Q: What does optB88-vdW//r2SCAN+rVV10 give for RuO4 adsorbed on a full inhibitor layer of benzenethiol (bound by PhSH → C6H5S* + ½ H2; 5.4 per nm²) on clean Cu(111) surface (surface cell area 1.48 nm²) (remark: not checked against measurements; the adsorbed precursor is ionized, so this holds only at about one per cell)?
A: The molecular adsorption energy (negative if bound) is -0.94 eV.

Q: What does r2SCAN+rVV10 give for one N2 molecule in amorphous SiO2 of low density (at one cell's lowest site, centred 3.26 Å from the nearest atom of the undisturbed glass, closest contact N to O 3.17 Å, at rest) (remark: the glass is a bond-switching model)?
A: The Bader charge of the molecule is -0.01 e, the bond length in the molecule is 1.112 Å, the largest displacement of an atom of the glass is 0.02 Å and the strain energy of the glass is 0.00 eV.

Task: estimate the r2SCAN + T-matrix result for Sn incorporated on the Al sublattice (Sn<sub>Al</sub>) in alpha-Al<sub>2</sub>O<sub>3</sub> (R-3c) (charge state -1) (remark: not checked against measurements; the defect's scattering is probably a little low; a weak resonance can come from the cell's size).
Answer: resonant phonon-scattering frequency 3.5 THz

Task: estimate the HSE06-D3(BJ)//r2SCAN+rVV10 result for the etch reaction MgCl2(s) + pyridine(g) → MgCl2(py)(g) (py = pyridine) of MgCl<sub>2</sub> bulk (R-3m) (remark: only r2SCAN+rVV10 has a lab check's verdict).
Answer: overall reaction energy per atom removed 1.27 eV

Task: estimate the HSE06 on r2SCAN+rVV10 geometries result for a vacuum-separated HfO<sub>2</sub> (011) slab containing 8 cation planes and constructed from the non-centrosymmetric orthorhombic structure (space group Pca2_1) (polarization along c, 1 F⁻ adsorbed on the positive surface and 1 H⁺ on the negative surface per 37 Å² cell) (remark: not checked against measurements; sensitive to the arrangement of H).
Answer: vacuum level at the polarization's positive face minus that at its negative face 2.74 eV

Task: estimate the r2SCAN result for a Cr interstitial defect (Cr<sub>i</sub>) in diamond cubic Si (total spin moment of 5 μB in the +1 charge state and 4 μB in the 0 charge state).
Answer: mass-weighted displacement ΔQ between the charge states (+1/0) 0.59 amu^½ Å and largest displacement of an atom between the charge states (+1/0) 0.04 Å

Q: What does r2SCAN+rVV10 give for a free-standing wurtzite (P6_3mc) ZnO(10-10) slab with 4 cation layers (before adsorption) (remark: not checked against measurements)?
A: The mean bond length in cation layer 1 (counted from the surface, mean of both faces) is 1.922 Å and the mean bond length in cation layer 2 (counted from the surface, mean of both faces) is 1.968 Å.

Q: What does r2SCAN+rVV10 give for SiMe3Cl adsorbed on bare monoclinic ZrO2(-111) (0.75 intact molecules per nm²) (remark: at best metastable, as a reacted form is lower in r2SCAN+rVV10)?
A: The net Bader charge on the adsorbate is 0.02 e and the vacuum level shift on adsorption is -0.80 eV.